compound; symmetry; case; theory; remark; result
amorphous In-Ga-Zn oxide (In:Ga:Zn = 2:1:2); -; "In atom (bonded to 6 O; to 5 O without the defect; 3.92 Å from the defect) at an O vacancy (charge 0; the missing O was bonded to 2 In and 1 Zn; nearest metals In at 1.9 Å, Zn at 2.3 Å, Zn at 2.6 Å, In at 2.7 Å and Zn at 3.2 Å)"; r2SCAN meta-GGA; "such values missed their lab check, which had only other elements; a learned potential made the glass; it may ionize in a larger cell"; "C_Q (e²qQ/h) of ¹¹⁵In 205 MHz; ηQ 0.54"
bare Cu(100) surface; -; ordered monolayer of the thiol C11H25NS (R-SH → RS* + ½ H2, R = 11-aminoundecyl), 3.94 molecules per nm², 1 per cell; r²SCAN+rVV10 on rev-vdW-DF2 geometries; "this kind of calculation missed its lab check; without the metal adatoms that real thiolates bind; such changes were mostly too negative"; coating-induced work function change -2.65 eV
wurtzite AlN; P63mc; Ni on Al's site, charge -1, spin 1, about Cs symmetry, nucleus: N with 3 Al at 1.83 to 1.86 Å and 1 Ni at 2.01 Å, 2.01 Å from the atom with the most spin, mean of 2 alike; PBEsol on HSE06 geometries; -; "isotropic hyperfine parameter A_iso of ¹⁴N 5.61 MHz; ¹⁴N anisotropic hyperfine constant b (A∥ = a + 2b) 2.56 MHz; quadrupolar coupling constant CQ for nitrogen-14 0.99 MHz; spin density integrated over the atom's Voronoi cell 0.114 electrons"
gaseous MgCpPh; -; name: (cyclopentadienyl)(phenyl)magnesium; B2GP-PLYP-D3(BJ)//ωB97X-D3(BJ); not checked against measurements; "vertical ionization energy 8.60 eV; IE_ad 7.81 eV; AEA 0.08 eV; first VDE of the corresponding monoanion 0.67 eV"
W at the Ir(111)/TaN(0001) coincidence interface with N-terminated WC-type TaN; -; one solute atom per 1.02 nm², matched at 16:13 surface cells, rotated by 13.9°, TaN strained by 2.7% and 2.7%; RPBE; "the same calculation in r2SCAN missed its lab check; an idealized interface, with no sites tried inside the TaN; the fracture surfaces are metastable"; Rice-Wang change in cleavage work per impurity atom (negative when embrittling), impurity left on the Ir side of the cleaved interface -0.09 eV
gas-phase dissociation InMe2(iPr-amd)⁺ → InMe2 + iPr-amd⁺ (rearranged); -; iPr-amd: N,N'-diisopropylacetamidinato; ωB97M-V//ωB97X-D3(BJ); not checked against measurements; reaction energy for dissociation at 0 K 2.24 eV
t-KNbO3(001) (space group P4mm) between Ir-terminated IrAl(001) electrodes in short circuit; -; 16 cation planes thick, ending in NbO2 below and KO above, CsCl-type IrAl strained to fit the film, abrupt single-domain model, polarized toward the top interface, reached by spontaneous reversal from the opposite polarity, planes counted from the interface that the polarization points away from; r²SCAN+rVV10; "not checked against measurements; the electrode is strained by up to 6.1%"; "PDOS of cation plane 1 at the Fermi level 0.34 per eV per cation; PDOS of cation plane 2 at the Fermi level 0.0051 per eV per cation; PDOS of cation plane 3 at the Fermi level 0.023 per eV per cation; PDOS of cation plane 4 at the Fermi level 0.00045 per eV per cation; PDOS of cation plane 5 at the Fermi level 0.0032 per eV per cation; PDOS of cation plane 6 at the Fermi level 5.7e-05 per eV per cation"
pristine GaP(110); -; "etch step *PH2 + *PH → *P + PH3(g) (PH3 forming from PH2 and a neighbouring PH; once the site has reacted with 3 HBr), 1.25 nm² cell"; HSE06-D3(BJ)//r²SCAN+rVV10; "not checked against measurements; the initial surface may have a lower form; the product's form varies between like surfaces"; Ea,rev (from adsorbed products) 0.90 eV
reaction NiCp2(g) → Ni(s) + 5 C2H2(g); -; -; r²SCAN+rVV10//rev-vdW-DF2; this method missed its lab check, putting depositions too far uphill; "electronic contribution to the reaction energy 10.49 eV; ΔG_rxn (200 °C, each gas at 1 bar) 6.86 eV; ΔG_rxn (300 °C, each gas at 1 bar) 6.19 eV; ΔG_rxn (400 °C, each gas at 1 bar) 5.52 eV"
bare (001) face of GaAs with the β-type centered (4×4) reconstruction; -; reaction Bi(CH3)3(g) → Bi(CH3)2* + CH3* (dissociative adsorption) at the two atoms of one dimer (bare As and bare As), the dimer is the middle one of its block, 1.28 nm² cell; transition-state theory on rev-vdW-DF2//r²SCAN+rVV10; r2SCAN+rVV10 missed its lab check on barriers; "log10 r (r in s⁻¹ per free site), from the gas phase at 1 Torr and 400 °C -9.1; log10 r (r in s⁻¹ per free site), from the gas phase at 1 Torr and 550 °C -7.0; log10 r (r in s⁻¹ per free site), from the gas phase at 1 Torr and 700 °C -5.5; log10 of the rate constant in s⁻¹ from the adsorbed state at 400 °C -0.1; log10 of the rate constant in s⁻¹ from the adsorbed state at 550 °C 2.3; log10 of the rate constant in s⁻¹ from the adsorbed state at 700 °C 4.0"
indium(III) phosphide (InP); -; pair made of an O atom occupying a P lattice site and a N atom occupying a P lattice site, charge +1, Cs symmetry, local vibrational mode: the 3rd highest of 6, shared by the defect's N and O; HSE06 at r²SCAN's lattice; the structure may be metastable in r2SCAN; harmonic mode frequency ω (64-site supercell, Brillouin zone sampled at one point) 405 1/cm
beta-Si3N4; P63/m; interstitial Rh, charge +2, spin 1/2, about Ci symmetry, nucleus: N with 3 Si at 1.78 to 1.80 Å and 1 Rh at 2.29 Å, 2.29 Å from the atom with the most spin, mean of 2 alike, the lower in isotropic coupling's size of 2 such; DD-PBE0 on HSE06 geometries; -; "isotropic hyperfine parameter A_iso of ¹⁴N 3.03 MHz; ¹⁴N anisotropic hyperfine constant b (A∥ = a + 2b) 0.52 MHz; spin density integrated over the atom's Voronoi cell 0.004 electrons"